First-principles data

pristine TiN(100) compared to amorphous Si3N4 bearing NH2 (4.3 nm⁻²) and NH (4.3 nm⁻²), initial uptake of tricarbonyl(trimethylenemethane)ruthenium after the inhibitor N,N-dimethylaniline (100 Pa; a layer with a one-molecule gap in each cell wherever it stays), p_precursor = 10 Pa by transition-state theory on rev-vdW-DF2//r2SCAN+rVV10 (no better than guessing on published processes) (remark: this method missed its lab check on sticking probabilities; first steps on ideal surfaces, not a film's selectivity; one patch of a glass that a learned potential made; the limits are for a further step that takes 1 s or no time; the slab has a lower form; this approach missed its lab check on selectivity) -> lower bound of log10 of the TiN(100)-to-Si3N4 uptake-rate ratio at 150 °C 3.8, lower bound of log10 of the TiN(100)-to-Si3N4 uptake-rate ratio at 250 °C 0.6, lower bound of log10 of the TiN(100)-to-Si3N4 uptake-rate ratio at 350 °C -1.6, upper limit of log10 of the uptake rate on TiN(100) over that on Si3N4 at 150 °C 13.7, upper limit of log10 of the uptake rate on TiN(100) over that on Si3N4 at 250 °C 12.0, upper limit of log10 of the uptake rate on TiN(100) over that on Si3N4 at 350 °C 9.7
self-trapped holes (a peroxide at charge +2) in amorphous InGaZnO4 (cooled at 270 K/ps), on atoms within a few Å of an O site at the top of the valence band, originally bonded to Zn at 1.94 Å, Zn at 1.99 Å, Zn at 2.00 Å, In at 2.22 Å, Fermi level at the conduction band minimum, against the perfect film by DFT-r2SCAN (remark: a learned potential made the glass; not checked against measurements, and a related check on crystals missed; one site in one model; the holes would rather be in the valence band) -> E_f (q = +2) 2.98 eV
disordered RuO2 adlayer on Ru(0001) with surface OH coverage of 3.8 per nm² (model of native RuOx on Ru), reaction O-H* + SiMe3(NMe2) → O-SiMe3* + HNMe2 (SiMe3(NMe2) = (dimethylamino)trimethylsilane), cell footprint 1.57 nm², gas pressure set to 10 Pa by transition-state theory on r2SCAN+rVV10 (remark: this method missed its lab check on sticking probabilities; a structure isn't fully relaxed; includes a change of the surface's moments; includes a rearrangement of the surface; its electronic state is in doubt; one patch of a glass that a learned potential made; other bonds change too; with estimated vibrations) -> Arrhenius E_a of the reaction from the adsorbed state at 250 °C 0.99 eV, log10 A (s⁻¹), reaction from the adsorbed state, 250 °C 14.9, base-10 logarithm of the unimolecular rate constant from the adsorbed state in s⁻¹ at 250 °C 5.4
AlMe3 adsorbed on bare TiN(100), molecularly adsorbed at 0.86 per nm² by rev-vdW-DF2 (remark: the same calculation in r2SCAN+rVV10 missed its lab check) -> adsorption energy with respect to half a free trimethylaluminum dimer -1.36 eV
tetragonal (P42/nmc) Hf0.5Zr0.5O2 with Ga on 6.25% of the cation sites and compensating vacancies on 1.56% of the O sites, clamped to the polar phase's (001) plane at -2% biaxial strain, in its own lowest orientation, one quasi-random Hf15Zr15Ga2O63 cell by DFT-PBEsol (remark: not checked against measurements; the tetragonal cell is distorted, and is tetragonal only on average) -> calculated bandgap (counting any defect levels) 4.1 eV
Σ33 (714)[11-2] symmetric tilt grain boundary in bcc Mo by LAK + Landauer transport (remark: the same calculation in r2SCAN missed its lab check) -> resistance-area product 0.838 fΩ m², average reflection probability R 49.2 %, Landauer conductance per unit cross-sectional area 0.5875 ×10¹⁵ S/m²
TiAl (titanium aluminide) in #123, unsupported nanowire of diameter 0.45 nm with its axis along [100], made, indices of the four-atom cell, 4 atoms per repeat, as Al2Ti2, 300 K, current along the wire by DFT-r2SCAN (remark: not checked against measurements; magnetic here, unlike the bulk, perhaps spuriously) -> G_ball (ΔE_F = -0.2 eV) 1.01 G₀, G_ball (ΔE_F = -0.1 eV) 1.02 G₀, G_ball (ΔE_F = +0.1 eV) 1.01 G₀, G_ball (ΔE_F = +0.2 eV) 1.06 G₀
Rh (rhodium metal) in #225, O bound to a monovacancy, vacancy creation plus O insertion beside 3 Rh, H2O dissociating to supply O and give off H2 by PBEsol on rescaled r2SCAN geometries (remark: not checked against measurements) -> energy of solution ΔE_sol (ZPE not included) 4.27 eV, ZPE-corrected solution energy (ZPE from r2SCAN) 4.05 eV
In-Ga-Zn oxide (amorphous, 5:1:6 metal atomic ratio), In atom (neighbours O at 2.09, 2.13, 2.19, 2.29, 2.45 and 2.54 Å; nearest metal Zn at 2.98 Å; 5.24 Å from the defect) at an O vacancy (charge +1; the missing O was bonded to 1 In and 3 Zn; nearest metals In at 2.0 Å, Zn at 2.4 Å, Zn at 2.5 Å, Zn at 2.7 Å and Zn at 3.7 Å) by HSE06 on r2SCAN geometries (remark: not checked against measurements; a learned potential made the glass; this method's Ga and In couplings were 30 to 70% too small in two measured radicals; the isotropic part lacks core polarization; this form is never the stable one in HSE06) -> ¹¹⁵In isotropic hyperfine coupling constant 40.5 MHz, ¹¹⁵In hyperfine coupling tensor principal component (smallest in magnitude) 38.7 MHz, principal ¹¹⁵In hyperfine coupling constant of intermediate magnitude 38.9 MHz, largest-magnitude eigenvalue of the In-115 hyperfine matrix 43.9 MHz
monoclinic zirconium dioxide, sulfur replacing oxygen, on O bonded to 3 Zr at 2.09 Å on average, magnetization 1 μB per cell at charge +1 and 0 μB per cell at charge 0 by DD-r2SCAN + one-dimensional multiphonon theory with HSE06 coupling (remark: it has rearranged away from the named sites; one charge is never the lowest (negative U); from an extrapolated curve; other routes probably dominate; depends on where the coupling is taken; such values missed their lab check badly, and real capture can be far faster) -> direct nonradiative multiphonon electron capture cross section at T = 300 K, initial charge state +1 1.9e-23 cm²
adsorbed Hf atom (Hf_ad) on free-standing monolayer 1T-HfSe2 by r2SCAN+rVV10 (remark: such values missed their lab check) -> charge-state transition level (2+/1+) referenced to the VBM 0.30 eV, charge-state transition level (2+/1+) under the CBM 0.65 eV, position of the +2/+1 defect transition level relative to E_vac -5.60 eV, charge-state transition level (1+/0) referenced to the VBM 0.49 eV, charge-state transition level (1+/0) under the CBM 0.46 eV, position of the +1/0 defect transition level relative to E_vac -5.41 eV
Cu_6 cluster on monolayer WS2, no chemical reaction with the support by rev-vdW-DF2 (remark: the same calculation in r2SCAN+rVV10 missed its lab check; the flat form isn't level) -> energy of the heaped or upright form less the flat-lying form -0.16 eV